[r2SCAN] hafnium disilicide (HfSi2) [Fddd], (001) slab: surface formation energy = 1.93 J/m²
[r2SCAN] Ga6Ni12Si [R-3]: mass density = 8.83 g/cm³, energy relative to competing phases = 95 meV per atom, crystal binding energy relative to isolated atoms = 4.35 eV per atom, total DOS at the Fermi energy = 0.57 per eV per atom
[r2SCAN+rVV10] wurtzite magnesium telluride: shear modulus = 13 GPa, modulus of elasticity in tension = 34 GPa
[PBEsol] Be2GeO4 [Pnma], temperature: 300: phonon contribution to the thermal conductivity along c at 300 K (Peierls–Boltzmann equation, GGA-PBEsol) = 32.01 W m⁻¹ K⁻¹
[Boltzmann equation in the hybrid HSE06, with Th's mass set to 124] AsMgNTh [P4/nmm], temperature: 300, mass of: Th, mass: 124.0: average lattice thermal conductivity at 300 K from the Boltzmann transport equation (HSE06, mass of one element changed) = 12.01 W m⁻¹ K⁻¹, κL along the highest-κL direction with one element's mass modified (BTE, HSE06, 300 K) = 16.05 W m⁻¹ K⁻¹, lowest directional κL at 300 K from the HSE06 phonon Boltzmann transport equation with one element's mass modified = 3.95 W m⁻¹ K⁻¹, ratio of maximum to minimum directional lattice thermal conductivity at 300 K from the Boltzmann transport equation with HSE06 and a modified atomic mass for one element = 4.06, average κL without isotope scattering at 300 K (HSE06 BTE, one element's mass modified) = 12.23 W m⁻¹ K⁻¹, mean frequency-normalised phonon broadening at 300 K from HSE06 Boltzmann transport with one element's atomic mass artificially changed = 1.25 %
[HSE06] As6KRbSi3Sn [C2/c]: calculated lowest direct bandgap = 1.38 eV
[r2SCAN] scandium aluminate (ScAlO3) [C2/m]: enthalpy of formation = -3.55 eV per atom
[r2SCAN+rVV10] B2MoS4 [P-6m2]: shear modulus = 45 GPa, modulus of elasticity in tension = 108 GPa
[r2SCAN] KLaO12Sn2Te2 [P312]: mean atomic volume = 15.1 Å³ per atom
[r2SCAN+rVV10] LiPrTe [I4/mmm]: shear modulus = 34 GPa, modulus of elasticity in tension = 84 GPa
[r2SCAN+rVV10] As8Cl8FGa8Ge2H9 [P3m1]: mean atomic volume = 21.0 Å³ per atom
[r2SCAN+U] HgNiMn2O6 [R-3] (remark: the magnetic order is undecided): ferromagnetic stabilization energy relative to the lowest competing magnetic order = -36 meV per magnetic atom